Computed values

compound  symmetry  method  stiffness matrix element C44 [GPa]  Hill-averaged Poisson ratio  longitudinal sound speed in the polycrystalline material [km/s]  polycrystalline shear wave velocity [km/s]  Debye temperature derived from elastic moduli [K]
Hf2CSb  R-3m  PET-MAD-S 1.6 (machine-learned potential)  94.44  0.268  4.421  2.490  319.0